First-principles data

| compound | symmetry | system | method | remark | result |
|---|---|---|---|---|---|
| ZnInSn | F-43m | (110) surface, 4.6 Å film | r²SCAN+rVV10 | doubtful | density of states within about 0.2 eV of the Fermi level 0.513 states/eV per atom |
| Y2Cu6Al | P-3m1 | - | PBEsol | - | density of states within about 0.2 eV of the Fermi level 0.496 states/eV per atom; shear modulus (Hill average) 33.12 GPa; Young's modulus (Hill average) 90.16 GPa; elastic constant C11 153.2 GPa; elastic constant C12 72.51 GPa; elastic constant C13 92.84 GPa |
| MoNiB2(010) | P2_1/m | 12.1 Å film | LDA | doubtful: it includes the strain energy of another functional's geometry | surface energy 3.74 J/m2 |
| MgCu4P2 | - | (001) surface slab, about 9 Å thick (on the ordered crystal's own axes) | r2SCAN | - | density of states within about 0.2 eV of the Fermi level 0.158 states/eV per atom |
| Zr8ZnN4 | P-1 | neutral Zn interstitial, 26-atom cell | HSE06 | - | density of states within about 0.4 eV of the Fermi level 0.347 states/eV per atom |
| Hf3SnS8 | P2/m | vanadium incorporated on the Hf sublattice (site 1 of 2), 1 in 6 | r²SCAN+D3(BJ) | - | net spin moment of the cell 1 μB; largest spin moment on one atom 1.044 μB |
| Mo7RuN8 | P3m1 | - | PBEsol | - | density of states within about 0.4 eV of the Fermi level 0.391 states/eV per atom |
| Li2MgTiO4 | I-4m2 | neutral Ti-on-Mg antisite, 40-atom cell, from the pure elements | MACE-MPA-0 (machine-learned potential) | - | formation energy -0.89 eV |
| CaZnO2 | Pnma | neutral Ca vacancy, 32-atom cell | r2SCAN | - | mean outward shift of the defect site's first shell of neighbours 0.153 Å; largest shift of a host atom 0.328 Å |
| LaPdPb(10-10) | P-62m | 13.4 Å film | HSE06 | - | work function 2.88 eV |
| Cs4Ca4AsPSb2 | I4mm | - | r²SCAN-L | - | volume 39.2 Å³/atom |
| CuAsO2 | - | neutral vacant Cu site in a sheet, 32-atom cell | HSE06 | - | calculated widest gap near the Fermi level 3.318 eV; calculated gap between filled and empty levels 0.000 eV |
| Co2PdNi4(11-20) | R3m | 6.3 Å film | PBEsol | - | work function 4.63 eV |
| YCu4P2 | P4_2/mnm | - | optB86b-vdW | doubtful: it includes the strain energy of another functional's geometry | formation energy -0.57 eV/atom |
| CaZnPb | - | (10-10) surface slab, about 12 Å thick | HSE06 | - | calculated band gap 0.00 eV |
| BaSn2Ge2 | I4/mmm | Sr incorporated on the Ba sublattice, 1 in 5 | MACE-MPA-0 (machine-learned potential) | doubtful: it relaxed to a cell whose proportions differ from the given one's by over 8% | substitution energy 0.34 eV |